Calculated properties

PdRh (space group I41/amd), uniaxial strain ε = +3% along [001]
functional: LDA
density of states within about 0.2 eV of the Fermi level: 1.828 states/eV per atom
mean Fermi velocity: 2.948 10⁵ m/s

L10 MnPt
functional: HSE06
remark: doubtful: the run may have ended in a false, metastable or unconverged electronic or spin state
density of states within about 0.4 eV of the Fermi level: 0.267 states/eV per atom

PbS (space group P63mc)
functional: HSE06
theoretical smallest direct gap: 0.781 eV
lab value: PbS (rocksalt, Fm-3m): smallest direct gap 0.41 eV (300 K, direct)

AlCo2Cu4 (space group C2/m), -3% biaxial strain parallel to (001)
functional: PBEsol
longest distance from Co to its first shell of neighbours: 2.824 Å
strain normal to the (001) plane: 3.311 %

CrF6Ge (space group R-3)
functional: PBEsol
density of states within about 0.2 eV of the Fermi level: 0.296 states/eV per atom
spin polarisation near the Fermi level: 99.39 %
shear modulus (Hill average): 17.76 GPa
Young's modulus (Hill average): 40.75 GPa
elastic constant C11: 37.60 GPa
elastic constant C12: -6.04 GPa

NbPt3 (space group Pmmn), -1% biaxial strain parallel to (001)
functional: r2SCAN
longest distance from Pt to its first shell of neighbours: 2.858 Å
strain normal to the (001) plane: 0.937 %

La3YLu2O9 (space group P3m1), -2% biaxial strain in the (10-10) plane
functional: HSE06
theoretical smallest direct gap: 5.332 eV

Al3As5In4Sb2 (space group R3m)
functional: MS1
theoretical band gap: 0.00 eV

Ni3P2 (space group P-4m2)
functional: PBEsol+DMFT
theoretical band gap: 0.00 eV

N2Ti3V (space group Imma)
functional: LDA
remark: doubtful: it includes the strain energy of another functional's geometry
energy of formation: -1.68 eV per atom

Zr3CrIn2C2 (space group P3m1)
functional: SevenNet-l3i5 (machine-learned potential)
volume: 17.2 Å³ per atom

chalcopyrite cadmium silicon diarsenide (space group I-42d), (100) in-plane biaxial strain of -2.25%, no out-of-plane cell relaxation
functional: HSE06
theoretical smallest direct gap: 1.670 eV
hole mass (harmonic mean over directions): 0.197 m_e
energy relative to the unstrained cell: 13.00 meV/atom
mean in-plane stress, positive in tension: -3.838 GPa
lab value: unstrained CdSiAs2 (chalcopyrite, I-42d): band gap 1.6 eV (298 K)

K2GeBr6 (space group I4/m)
functional: PBEsol+D3
volume: 29.2 Å³ per atom

As2FeRhSr (space group F222), I-4m2 ordering
functional: LDA
theoretical band gap: 0.00 eV

Mg7Tl (space group P-6m2)
functional: r2SCAN
density of states within about 0.2 eV of the Fermi level: 0.375 states/eV per atom

FeLu4Zn3 (space group P4/mmm)
functional: MS1
theoretical band gap: 0.00 eV

HfSSe3Sn (space group Cm)
functional: rev-vdW-DF2
density of states within about 0.2 eV of the Fermi level: 0.251 states/eV per atom

ordered RbSbTe0.5Se1.5 (space group P1)
functional: WC
theoretical smallest direct gap: 1.439 eV

Bi2SbSc6Se3 (space group C2/m)
functional: N12
remark: doubtful: it includes the strain energy of another functional's geometry
energy of formation: -1.05 eV per atom

BeCu2PbSe4 (space group Ama2)
functional: r2SCAN
density of states within about 0.4 eV of the Fermi level: 0.400 states/eV per atom

delafossite CuInO2 (space group R-3m), +3% shear strain between [1-100] and [11-20]
functional: HISS
theoretical smallest direct gap: 3.674 eV
energy relative to the unstrained cell: 2.380 meV/atom
shear stress: 1.885 GPa

Pt2Sn4Zn (space group R-3m)
functional: r2SCAN
energy of formation: -0.39 eV per atom

GaMg5Mn2 (space group Pbam)
functional: r2SCAN
density: 3.307 g/cm³
mean distance to the nearest neighbour: 2.930 Å
lattice constant a: 6.031 Å
lattice constant b: 12.04 Å
lattice constant c: 4.166 Å
mean distance from the Mg site to its 12 nearest neighbours: 2.998 Å

magnesium scandium sulfide (space group R-3m)
functional: HSE06+D3(BJ)
mean electron mass: 1.56 electron masses